Simulation summary

* In₂NAs (R3m, #160), (11-20) slab, 7.7 Å thick film: PET-OMAD-S (machine-learned potential) surface energy γ 0.38 J m-2
* Cu₂MoTi (Pmn2₁, #31), (100) slab, 8.8 Å thick film: EAM (force field) surface energy γ 1.35 J m-2
* FeNaAs (P4/nmm, #129), (100) slab, 7.7 Å thick film: WC (remark: doubtful) surface energy γ 1.21 J m-2
* AlGaNAs (P3m1, #156), (11-20) slab, 3.5 Å thick film: DFT-LDA (remark: doubtful: it includes the strain energy of another functional's geometry) surface energy γ 0.39 J m-2
* B2 AlCo (Pm-3m, #221), (110) slab, 12.0 Å thick film: revPBE (remark: doubtful: it includes the strain energy of another functional's geometry) surface energy γ 1.96 J m-2
* h-MgO (P63/mmc), (11-20) surface, 8.8 Å film: rigid-ion Morse (force field) surface energy γ 1.17 J m-2; vs experiment: MgO (Fm-3m): surface energy = 1.2 J/m² (experimental)
* Ca₂Sr₃O₅ (C2/m, #12), (010) slab, 7.0 Å thick film: rigid-ion Morse (force field) surface energy γ 1.16 J m-2
* BiNaO₂ (C2/c, #15), (001) slab, 7.2 Å thick film: GGA-PBEsol (remark: doubtful: it includes the strain energy of another functional's geometry) surface energy γ 0.46 J m-2
* VZrSi (P4/nmm, #129), (001) slab, 14.5 Å thick film: PET-OMat-S (machine-learned potential) surface energy γ 1.64 J m-2
* SnMg₂SiN₄ (I-4, #82), (100) slab, 11.8 Å thick film: GGA-PBE surface energy γ 2.77 J m-2
* Ga₅P₂As₂Sb (Imm2, #44), (100) slab, 6.0 Å thick film: PET-MAD-S 1.6 (machine-learned potential) surface energy γ 0.74 J m-2
* BaAl4 (I4/mmm), (100) surface, 11.3 Å film: PET-OMAD-S (machine-learned potential) surface energy γ 0.78 J m-2
* HgCd₃SeTe₃ (R3m, #160), (11-20) slab, 4.5 Å thick film: PET-MAD-S 1.6 (machine-learned potential) surface energy γ 0.22 J m-2
* NiPdGe (Pmn2₁, #31), (100) slab, 5.8 Å thick film: GGA-PBEsol surface energy γ 1.57 J m-2
* Ti₂ZrC (P6₃/mmc, #194), (11-20) slab, 4.5 Å thick film: GGA-PBEsol surface energy γ 2.45 J m-2
* K (Im-3m), (110) surface, 14.8 Å film: GGA-PBE surface energy γ 0.10 J m-2; vs experiment: K (bcc, Im-3m): mean surface energy = 0.149 J/m²
* WMo4 (C2/m), (100) surface, 19.4 Å film: BLYP (remark: doubtful: it includes the strain energy of another functional's geometry) surface energy γ 2.31 J m-2
* AlB2-type LuB₂, (11-20) slab, 6.4 Å thick film: GGA-PBEsol surface energy γ 2.87 J m-2
* LaIrP (I41md), (110) surface, 7.3 Å film: GGA-PBE (remark: doubtful: it includes the strain energy of another functional's geometry) surface energy γ 1.20 J m-2
* CoVSi (F-43m, #216), (110) slab, 3.8 Å thick film: PET-OMat-S (machine-learned potential) surface energy γ 2.41 J m-2
* TiS (P-6m2, #187), (11-20) slab, 8.2 Å thick film: DFT-LDA surface energy γ 2.22 J m-2
* Cu₃Ni₂ (R-3m, #166), (10-11) slab, 4.4 Å thick film: MEAM (force field) surface energy γ 1.64 J m-2
* chalcopyrite CdGeAs₂ (I-42d, #122), (110) slab, 6.3 Å thick film: MS2 (remark: doubtful: it includes the strain energy of another functional's geometry) surface energy γ 0.58 J m-2
* Ge₂Si₅C (I-4, #82), (100) slab, 7.9 Å thick film: GGA-PBEsol (remark: doubtful: it includes the strain energy of another functional's geometry) surface energy γ 1.47 J m-2
* ZnMn (Pm-3m, #221), (110) slab, 8.3 Å thick film: WC (remark: doubtful: it includes the strain energy of another functional's geometry) surface energy γ 1.89 J m-2
* TiW3Al2C2 (P3m1), (11-20) surface, 7.5 Å film: r²SCAN surface energy γ 2.66 J m-2
* SnCdP₂ (R3m, #160), (11-20) slab, 4.2 Å thick film: GGA-PBEsol surface energy γ 0.46 J m-2
* GaAlAg₂As₂I₂ (C2, #5), (100) slab, 9.2 Å thick film: PBEsol+D3 (remark: doubtful: it includes the strain energy of another functional's geometry) surface energy γ 0.65 J m-2
* GeSiO4 (I41md), (110) surface, 6.5 Å film: MACE-MPA-0 (machine-learned potential) surface energy γ 0.94 J m-2
* NbTa₂C₃ (P-3m1, #164), (10-10) slab, 10.9 Å thick film: PET-OMat-S (machine-learned potential) surface energy γ 3.04 J m-2
* hcp Au, (0001) slab, 21.9 Å thick film: SevenNet-0 (machine-learned potential) surface energy γ 0.69 J m-2; vs experiment: Au (Fm-3m): mean surface energy = 1.4 J/m² (solid-vapor)
* purple plague (Al₂Au) (Fm-3m, #225), (111) slab, 3.5 Å thick film: PET-OMAD-S (machine-learned potential) surface energy γ 0.95 J m-2